DFT results

## dissociative electron attachment to gas-phase P2H4 yielding H⁻ and PH2PH, parent molecule: diphosphane
PBE0-D3(BJ)//ωB97X-D3(BJ) results
remark: not checked against measurements
reaction threshold energy from thermochemistry at 0 K: 2.60 eV

## a-InGaZnO4 (cooling rate 3 K/ps), Zn atom (neighbours O at 1.82, 1.91 and 1.98 Å; nearest metal Ga at 2.78 Å; 2.32 Å from the defect) at an O vacancy (charge +2; the missing O was bonded to 1 In, 1 Ga and 1 Zn; nearest metals Ga at 2.2 Å, In at 2.3 Å, Zn at 2.3 Å, Zn at 2.7 Å and Zn at 3.2 Å)
r2SCAN ΔSCF results
remark: not checked against measurements; a learned potential made the glass; without the cell's charged background, about 0.2 eV higher per unit of positive charge
Zn 2p BE shift vs. mean Zn BE of the defect-free film: 0.71 eV

## 3C-silicon carbide, Ga_Si, charge -1, no free-carrier scattering, 1e20 defects/cm³
r2SCAN + T-matrix and Boltzmann transport results
remark: this method missed its lab check on dopants that give free carriers
average mass-only phonon-defect scattering rate at 2 THz: 0.16 ns⁻¹
average mass-only phonon-defect scattering rate at 3 THz: 1.0 ns⁻¹
average mass-only phonon-defect scattering rate at 4 THz: 4.7 ns⁻¹
average mass-only phonon-defect scattering rate at 6 THz: 82 ns⁻¹
average mass-only phonon-defect scattering rate at 8 THz: 120 ns⁻¹
average mass-only phonon-defect scattering rate at 12 THz: 49 ns⁻¹

## initially bare wurtzite ZnO(10-10), after replacing 1.5 O per nm² by 2 F each, 1.34 nm² cell
r2SCAN+rVV10 results
shift of the vacuum level from the unmodified surface, relative to the potential deep in the slab: 0.42 eV

## hydrogen interstitial (H_i) in amorphous In-Ga oxide with In:Ga = 3:1, 180-atom sample no. 2
DD-PBE0 results
remark: a learned potential made the glass; the activation energy is too high, to judge by measurements
effective long-range hopping barrier with the deepest site as energy zero, charge +1: 1.26 eV

## P/MoSi2(10-11) (atomic adlayer, Si-terminated hexagonal-phase substrate), 1.07 nm² cell
RPBE//rev-vdW-DF2 results
remark: not checked against measurements
average formation energy per adsorbed species at 0.9 per square nanometre, relative to PH3 and H2 in the gas phase: -0.94 eV
average formation energy per adsorbed species at 3.7 per square nanometre, relative to PH3 and H2 in the gas phase: -0.76 eV
average formation energy per adsorbed species at 5.6 per square nanometre, relative to PH3 and H2 in the gas phase: -0.61 eV

## gas-phase reaction AsH2(NiPr2) → AsH3 + iPrN=CMe2
ωB97M-V//PBE0-D3(BJ) results
remark: not checked against measurements; unsure, as CCSD(T) disagrees
ΔH^‡(298 K), single step: 262.6 kJ mol⁻¹
one-step activation free energy at 298 K and 1 bar: 262 kJ mol⁻¹
one-step activation free energy at 500 K and 1 bar: 262 kJ mol⁻¹
one-step activation free energy at 700 K and 1 bar: 262 kJ mol⁻¹

## the reaction RhCl2* → RhCl* + Cl* on Rh(111)
rev-vdW-DF2 results
rhodium-chlorine distance in the activated complex (bond being broken): 3.07 angstrom
absolute value of the transition-state imaginary frequency, frozen slab: 55 cm-1
q_Bader(ads) at the TS: -0.53 e
zero-point vibrational energy correction to the forward reaction barrier: -0.01 eV

## Sn2ZnY (space group P4/nmm), r2SCAN structure
GGA-PBEsol results
Fermi velocity averaged over the Fermi surface: 7.95 ×10⁵ m/s

## germanium-doped ZrO2 in the polar Pca2_1 phase, Ge on 6.25% of cation sites, (111) film at +1% biaxial strain, one quasi-random Zr30Ge2O64 cell, uniform polarization reversal with the polar and spacer layers swapping roles
r2SCAN+rVV10 results
mean anion–cation relative displacement: 0.444 angstrom
path-averaged dynamical charge of the anion: -1.93 e

## gaseous CoOI2, name: diiodooxocobalt
ωB97M-V//ωB97X-D3(BJ) results
remark: a ground state's spin is unsure
positive-ion energy change on relaxing from the neutral's geometry (ion undergoes rearrangement): -1.05 eV

## isolated system of one neutral carbon atom and one neutral tellurium atom, lowest electronic state found, relative to the separate atoms
scalar-relativistic ωB97M-V results
remark: not checked against measurements
interaction potential at an internuclear distance of 1 Å: 60.34 eV
interaction potential at an internuclear distance of 1.1 Å: 37.12 eV
interaction potential at an internuclear distance of 1.2 Å: 21.33 eV
interaction potential at an internuclear distance of 1.3 Å: 10.85 eV
interaction potential at an internuclear distance of 1.4 Å: 4.096 eV
interaction potential at an internuclear distance of 1.5 Å: -0.097 eV